We ran r2SCAN+U on NiGe(BO3)2 (space group R-3) and found that its formation energy is -2.17 eV per atom.
When RhPd2H5 (space group I-4m2) is calculated with r²SCAN, the formation energy is -0.04 eV per atom.
When Cu3BI6 (space group C2) (no spin) is calculated with HSE06+D3, the formation energy is -0.15 eV per atom.
When Ga2 Li5 (space group R3̄m) is calculated with r²SCAN, the formation energy is -0.28 eV per atom.
When F7 O4 Y5 (space group Aem2) is calculated with r2SCAN0, the formation energy is -4.35 eV per atom.
When Bi3 I2 Li1 O4 (space group Cmcm) is calculated with r2SCAN+rVV10, the formation energy is -1.36 eV per atom.
We ran r2SCAN+rVV10 on Hg3 K4 O4 (space group P4/mmm) and found that its formation energy is -1.08 eV per atom.
We ran GGA-PBE on chalcopyrite-type silver iron disulfide and found that its formation energy is -0.29 eV per atom.
When CoMn₂O₄ (cobalt manganite) (space group Cm) is calculated with r2SCAN+rVV10, the formation energy is -1.86 eV per atom.
We ran r²SCAN on Hg1 Zr1 (space group Pm3̄m) (no spin) and found that its formation energy is -0.21 eV per atom.
When Bi1 Br1 Pb1 Te2 (space group P6₃mc) is calculated with r2SCAN+rVV10, the formation energy is -0.53 eV per atom.
When Cl31 Cs7 Th6 (space group R3̄) is calculated with r²SCAN, the formation energy is -2.47 eV per atom.
We ran r²SCAN on Na1 Nd2 O6 Ru1 (space group P2₁/c) and found that its formation energy is -2.60 eV per atom.
When LiScS2 (space group C2) is calculated with r²SCAN, the formation energy is -2.00 eV per atom.
We ran r²SCAN on Au1 N2 Si1 Tm6 (space group R32) and found that its formation energy is -1.22 eV per atom.
We ran GGA-PBE on O2 Rb1 Sm1 (space group R3̄m) and found that its formation energy is -2.58 eV per atom.